First-principles data

Formula & Symmetry & Case & Theory & Remark & Result \\
\hline
Zr & P63/mmc & F_i migration, fast-diffusion direction, little anisotropy, HF/H2 atmosphere at 1 bar per gas, dilute-limit model excluding compound formation & RPBE + harmonic transition-state theory on rescaled r2SCAN geometries and vibrations & not checked against measurements; beyond the dilute limit, so only a formal value & log₁₀ of the permeability Φ (atoms m⁻¹ s⁻¹) at 100 °C 12.3; log₁₀ of the permeability Φ (atoms m⁻¹ s⁻¹) at 400 °C 14.8; log₁₀ of the permeability Φ (atoms m⁻¹ s⁻¹) at 800 °C 16.0 \\
glassy SiO_x at x = 1.5 (Si44O66 structural model) & - & one Ar atom, most stable site in a single supercell, center 3.1 Å from the nearest unperturbed host atom, shortest guest–host distance d(Ar–O) = 3.13 Å, static & r2SCAN+rVV10 & the glass is a bond-switching model & q_Bader(Ar) 0.00 e; largest single-atom displacement of the glass network 0.04 Å; strain energy stored in the glass 0.00 eV \\
HfO2 & Pca21 & Ti on Hf's site next to a vacancy of O, charge -2, spin 1, on the O site with 4 Hf at a mean 2.18 Å, about C1 symmetry, nucleus: O with 2 Hf at 2.04 Å and 1 Ti at 2.19 Å, 2.19 Å from the atom with the most spin & r2SCAN on HSE06 geometries & the electron may be partly the host's own; in a test radical the isotropic part was over 25% off the all-electron value & a_iso(¹⁷O) 0.94 MHz; axial component of the ¹⁷O hyperfine tensor, (A∥ − A_iso)/2 0.33 MHz \\
Ga-Zn-O in the amorphous phase (Ga:Zn at. ratio 2:1) & - & O atom (bonded to 2 Ga and 1 Zn; 2.99 Å from the defect) at an O vacancy (charge 0; the missing O was bonded to 2 Ga and 2 Zn; nearest metals Zn at 2.1 Å, Ga at 2.2 Å, Ga at 2.2 Å, Zn at 2.3 Å and Ga at 3.5 Å) & LAK on r2SCAN geometries & such values missed their lab check; a learned potential made the glass & ¹⁷O quadrupolar coupling constant C_Q 4.13 MHz \\
one H2 molecule on free-standing monolayer 1H-MoS2 with a vacancy of one Mo and three of its S neighbours (cut from the upper face) & - & chemisorbed & r2SCAN+rVV10 & the defect has reconstructed, with an atom moved to another site; one such state, which may not be the lowest & height of its centre of mass above the sheet's mid-plane 1.45 Å; centre-of-mass distance from the centre of the defect measured parallel to the sheet 2.02 Å; tilt angle of the molecule with respect to the normal of the sheet 86 deg; Bader net charge Q_mol on the molecule 0.00 e; d_min(H_mol–Mo_sheet) 2.02 Å; intramolecular H-H bond length 0.789 Å \\
Ag & Fm-3m & Hf diffusion by exchange with a vacancy, substituting for Ag, as a complex with a vacant Ag site & PBEsol on r2SCAN geometries & the same calculation in r2SCAN missed its lab check on differences between solutes & activation energy for diffusion including vacancy formation, thermal equilibrium vacancies 2.05 eV; activation energy for diffusion with a frozen-in vacancy concentration 1.06 eV \\
aqueous silicon–hydrogen bond oxidation in the SiH(SiH3)2–H cluster model of Si with H2O2 as the oxidizer & - & 2 extra explicit H2O, [etchant] = 1 M, multistep oxidation pathway & ωB97M-V/SMD//B3LYP-D4 & this method missed its lab check & effective activation Gibbs energy at 25 °C (maximum rise above the lowest preceding minimum, reactants included) 142.3 kJ/mol; log10 k (Eyring, per bond, k in s⁻¹, 25 °C, 1 M etchant) -12.1; log_10 of the per-bond second-order Eyring rate constant (M⁻¹ s⁻¹) at 25 °C in the dilute limit -12.1 \\
the reaction Zr(MeCp)2(CH3)* → Zr(MeCp)(CH3)* + (MeCp)* on Si-terminated ZrSi2(021) (axes c < a < b) & - & - & optB88-vdW//rev-vdW-DF2 & this method puts whole depositions too far uphill & ΔE_rxn (species adsorbed separately) -0.31 eV \\
second intermediate in the aqueous oxidation of the Si-Si bond of SiF3-SiH3 (a cluster model of silicon) by H2O2 with F⁻ & - & 3 further explicit waters, etchant at 1 mol/L, its parts already together, multistep oxidation; at this point: adduct & ωB97M-V/SMD//B3LYP-D4 & - & Wiberg bond order (WBO) of the silicon–silicon bond to the leaving group 0.79; partial charge on the central Si from IAO population analysis 1.66 e; leaving Si atom charge (IAO) 0.19 e; WBI(Si–O, new bond) 0.50 \\
Al-for-Si substitution at the CSL interface of tetragonal MoSi2(110) and TiN(111) (N-terminated) & - & solute substitution for Si at a distance of 2.0 Å from the interface plane, one solute per 0.71 nm², 4:9 surface-cell coincidence, 0.1° rotation, strain on TiN 0.9% and 0.6% & DFT-r2SCAN & not checked against measurements; an idealized interface, with no sites tried inside the TiN & energy change on moving the solute from a substitutional site in bulk MoSi2 to the segregation site -0.17 eV \\
amorphous In-Zn oxide (In:Zn = 5:1) & - & O atom (bonded to 4 In at 2.16 to 2.29 Å), defect-free, quenched sample 4 & r2SCAN with semicore states & such values missed their lab check; a learned potential made the glass & ¹⁷O quadrupolar coupling constant C_Q 2.36 MHz \\
Ru(0001), with a full layer of H in fcc hollows & - & surface Ru atom (bonded to 3 H and 9 Ru, and to Al of the adsorbate; 0.1 Å above the adsorbate-free surface's top heavy atom; one of 2 alike) beside intact adsorbed AlHMe2, coverage 0.99 per nm² & r2SCAN ΔSCF on r2SCAN+rVV10 geometries & its lab check passed, but had no case like this; a bond of the surface opens & Ru 3d5/2 core-level binding energy relative to EF (calibrated against one experimental peak) 279.79 eV; Ru 3d5/2 binding energy shift relative to the substrate peak -0.20 eV; initial-state contribution to the Ru 3d5/2 core-level shift relative to the substrate peak -0.25 eV; Ru 3d5/2 final-state shift vs. the substrate line 0.05 eV \\
In-Ga-O in the amorphous phase (In:Ga at. ratio 1:2) & - & Ga atom (neighbours O at 1.81, 1.82, 1.85 and 1.87 Å; nearest metal Ga at 3.14 Å; 2.42 Å from the defect) at interstitial H (charge +1; as a hydroxyl; nearest metals Ga at 2.4 Å, Ga at 2.5 Å, In at 3.0 Å, Ga at 3.2 Å and Ga at 3.3 Å) & LAK ΔSCF on r2SCAN geometries & not checked against measurements; a learned potential made the glass; includes a lasting rearrangement of the glass; without the cell's charged background, about 0.2 eV higher per unit of positive charge & Ga 2p core-level binding energy shift relative to the Ga average in the defect-free film 0.20 eV \\
α-Al2O3 & R-3c & Zn on Al's site next to interstitial H, net spin 1 μB at charge -1 and 0 μB at charge -2 & r2SCAN + one-dimensional multiphonon theory with HSE06 coupling & one charge is never the lowest (negative U); the pair isn't bound at some charges; other routes probably dominate; such values missed their lab check badly, and real capture can be far faster & hole capture cross-section σp at 300 K via direct multiphonon emission, defect charge q = -2 before capture 1.1e-22 cm² \\
transition state of the gas-phase reaction Ru(C2H5)Cp(CO)2 + Si(CH3)(OSiH3)3 → Ru(CH3)Cp(CO)2 + Si(OSiH3)3(CH2CH3) & - & singlet path; second reactant: a molecular model of a methyl; surface modeled: a low-k organosilicate & ωB97X-D3(BJ) & - & absolute value of the imaginary frequency 123 cm-1; ruthenium–hydrogen interatomic distance for the additional bond joining the reactants 2.16 Å; MBO(Ru–H) for the additional bond between reactants 1 and 2 0.12; ruthenium–silicon interatomic distance for the additional bond joining the reactants 2.61 Å; MBO(Ru–Si) for the additional bond between reactants 1 and 2 0.35; Hirshfeld group charge Q of the atoms originating from the first reactant 0.16 e \\
α-cristobalite SiO2(101) slab bearing 4.9 single silanols (≡Si-OH) per square nanometer of surface & - & band of the skeletal bend at CH bonded to two C and Hf (the lower in wavenumber of 2 such; 4 modes per cell) at the reacting site after the step O-Hf(C5H5)2Cl* + H2O → O-Hf(C5H5)2(OH)* + HCl (earlier: HfCp2Cl2 binds at O-H and loses Cl as HCl), cell area 1.6 nm² & DFT-PBEsol & such values missed their lab check in r2SCAN+rVV10; another conformer than in r2SCAN+rVV10; the product may have lower forms & mean harmonic wavenumber weighted by IR intensity 616 cm-1 \\